Simulation summary

Calculations on Na₂TeF₆ (P3̄1m) (33% unlike-species pairs, P3̄1m ordering) with LDA yield a mean electron mass of 2.97 m_e. Calculations on YZrNO₂ (I2₁2₁2₁) with SCAN+rVV10 yield a mean electron mass of 0.58 m_e. With r2SCAN, we obtain for CaLi₄As₂ (R3̄m) a mean electron mass of 0.41 m_e. Calculations on MgZn4S2Se3 (R3m) with r2SCAN yield a mean electron mass of 0.17 m_e. With PBEsol, we obtain for MgB₂Se₄ (I4/m) a mean electron mass of 0.47 m_e. Calculations on CH₃Cl (P2₁/c) (under 4 GPa) with LDA yield a mean electron mass of 1.38 m_e. With AM05, we obtain for NaAlW2O8 (P-3m1) (remark: doubtful) a mean electron mass of 2.47 m_e. With r2SCAN+D3(BJ), we obtain for C₃H₂₀N₄Se₁₀ (Fmm2) (same cell size and shape as C₃H₂₀N₄S₁₀) a mean electron mass of 0.90 m_e. Calculations on IBr3 (P-1) (at 3 GPa) with r2SCAN+D3(BJ) (remark: doubtful) yield a mean electron mass of 0.28 m_e. With HSE06, we obtain for CsTaAs2O8 (C2/m) (-0.5% biaxial strain in the (010) plane) a mean electron mass of 1.04 m_e. With HSE06, we obtain for Al₆N₅As (R3) (+0.5% (0001) biaxial strain) a mean electron mass of 0.26 m_e. Calculations on Cd₂Mn₂SSe₃ (P1) with HSE06 yield a mean electron mass of 0.19 m_e. With r2SCAN+D3(BJ), we obtain for C22F14 (P21/c) (-2% biaxial strain in the (010) plane) a mean electron mass of 2.23 m_e. With HSE06, we obtain for K2CaPbI6 (Fm-3m) a mean electron mass of 0.33 m_e. With r2SCAN+rVV10, we obtain for C₈H₁₀N₂O₆ (P1) a mean electron mass of 5.66 m_e. Calculations on C₃H₆N₈ (P1̄) (under 3 GPa) with r2SCAN+D3(BJ) yield a mean electron mass of 4.36 m_e.